First-principles data

Within r2SCAN, NaCu₂VSe₄ in #111 (remark: without LO-TO splitting) is found to have a top optical phonon of 360 cm-1.
Within HISS, gamma′-trinickel aluminide in #221 (+3.6% biaxial strain in the (110) plane, other dimensions held) (remark: without LO-TO splitting) is found to have a top optical phonon of 308 cm-1.
NiAlAs in #216 (on the lattice of NiAlP) was studied in r2SCAN (remark: without LO-TO splitting), where its top optical phonon equals 337 cm-1.
Within PET-OMAD-S (machine-learned potential), GaAlPBi in P-4m2 (remark: without LO-TO splitting) is found to have a top optical phonon of 371 cm-1.
Within PBEsol, C11b Cr₂Al in #139 (remark: without LO-TO splitting) is found to have a top optical phonon of 397 cm-1.
Within HSE06, Sc₂HfInC in #123 (+1% uniaxial strain along [110]) (remark: without LO-TO splitting) is found to have a top optical phonon of 552 cm-1.
chalcopyrite ZnGeSb2 in I-42d was studied in PET-OMAD-S+D3(BJ) (machine-learned potential) (remark: without LO-TO splitting), where its top optical phonon equals 231 cm-1.
Within r2SCAN+D3(BJ), Sc2SnS4 in R-3m (remark: without LO-TO splitting) is found to have a top optical phonon of 351 cm-1.